CaZn₂SiGe (space group Cmcm) | DFT-r2SCAN | mass density: 4.873 g/cm3 | mean nearest-neighbor separation: 2.599 Å | a: 5.992 Å | unit-cell parameter b: 10.34 Å | c-axis lattice parameter: 5.972 Å | avg. distance from Si to its 5 NNs: 2.473 Å
InGaAlSb3 (space group P3m1) | DFT-r2SCAN | mass density: 5.131 g/cm3 | mean nearest-neighbor separation: 2.690 Å | a: 4.443 Å | c-axis lattice parameter: 10.92 Å | mean distance between the antimony site and the 4 closest atoms: 2.725 Å
AgLiCdSiS₄ (space group I4̄) | DFT-r2SCAN | mass density: 3.731 g/cm3 | mean nearest-neighbor separation: 2.275 Å | a: 5.513 Å | c-axis lattice parameter: 11.23 Å | mean distance between the lithium site and the 4 closest atoms: 2.410 Å
ZrSi₂ (zirconium silicide) (space group P6₂22) | DFT-r2SCAN | mass density: 4.907 g/cm3 | mean nearest-neighbor separation: 2.693 Å | a: 5.005 Å | c-axis lattice parameter: 6.896 Å | smallest separation between any zirconium atom and another atom: 2.740 Å; vs experiment: ZrSi2 (phase not stated): density = 4.88 g/cm³ (orthorhombic)
ordered Cd₀.₅Zn₀.₅S₀.₅Se₀.₅ (space group R3m) | DFT-r2SCAN | mass density: 4.986 g/cm3 | mean nearest-neighbor separation: 2.414 Å | a: 4.078 Å | c-axis lattice parameter: 20.03 Å | mean distance between the cadmium site and the 4 closest atoms: 2.558 Å
Ca2ZnSnN (space group P4/mmm) | DFT-r2SCAN | mass density: 4.512 g/cm3 | mean nearest-neighbor separation: 2.443 Å | a: 5.177 Å | c-axis lattice parameter: 3.821 Å | mean distance between the zinc site and the 2 closest atoms: 1.911 Å
Y2MnNi3Ge4 (space group C222) | DFT-PBEsol | mass density: 7.427 g/cm3 | mean nearest-neighbor separation: 2.472 Å | a: 5.621 Å | unit-cell parameter b: 9.896 Å | c-axis lattice parameter: 5.622 Å | avg. distance from Mn to its 4 NNs: 2.317 Å
Ti₂NP (space group R3m) | DFT-r2SCAN | mass density: 4.814 g/cm3 | mean nearest-neighbor separation: 2.216 Å | a: 3.133 Å | c-axis lattice parameter: 17.13 Å | mean distance between the phosphorus site and the 6 closest atoms: 2.495 Å
InGaTe₂S (space group Cm) | r²SCAN+D3(BJ) | mass density: 5.429 g/cm3 | mean nearest-neighbor separation: 2.538 Å | a: 21.03 Å | unit-cell parameter b: 4.079 Å | c-axis lattice parameter: 6.768 Å | cell angle beta (conventional cell): 96.10 deg
Y₂Mn₂CoRuGe₄ (space group C222) | DFT-r2SCAN | mass density: 7.200 g/cm3 | mean nearest-neighbor separation: 2.555 Å | a: 5.653 Å | unit-cell parameter b: 10.66 Å | c-axis lattice parameter: 5.653 Å | mean distance between the ruthenium site and the 4 closest atoms: 2.473 Å
Sr₂BiCl (strontium bismuth chloride) (space group R3̄m) | DFT-HSE06 | mass density: 4.815 g/cm3 | mean nearest-neighbor separation: 3.294 Å | a: 4.829 Å | c-axis lattice parameter: 21.50 Å | mean distance between the bismuth site and the 6 closest atoms: 3.273 Å
B20 NiSi, uniaxial strain ∥ [001]: -2.4% | DFT-r2SCAN | mass density: 6.492 g/cm3 | mean nearest-neighbor separation: 2.338 Å | minimum first-shell coordination distance d_min of Ni: 2.338 Å | distance from Ni to its farthest first-shell neighbor: 2.425 Å | mean transverse strain ε_trans: 1.093 %; vs experiment: unstrained NiSi (orthorhombic, Pnma): density = 5.92 g/cm³ (theoretical density)
ordered PbGe₀.₅Si₃.₅ (space group R3m) | DFT-r2SCAN | mass density: 4.759 g/cm3 | mean nearest-neighbor separation: 2.425 Å | a: 4.059 Å | c-axis lattice parameter: 50.15 Å | mean distance between the lead site and the 4 closest atoms: 2.596 Å
NaLiSeO4 (space group F-43m) | DFT-HSE06 | mass density: 2.241 g/cm3 | mean nearest-neighbor separation: 1.902 Å | a: 8.002 Å | mean distance between the sodium site and the 16 closest atoms: 3.369 Å
Pb₃Bi₂Te₆ (lead bismuth telluride) (space group R3̄m) | r²SCAN+rVV10 | mass density: 7.888 g/cm3 | mean nearest-neighbor separation: 3.167 Å | a: 4.494 Å | c-axis lattice parameter: 65.18 Å | average distance from the Te site to its first coordination shell: 3.206 Å
RuRh₂Zn intermetallic (space group I4̄m2) | DFT-r2SCAN | mass density: 11.40 g/cm3 | mean nearest-neighbor separation: 2.649 Å | a: 3.746 Å | c-axis lattice parameter: 7.729 Å | mean distance between the ruthenium site and the 12 closest atoms: 2.677 Å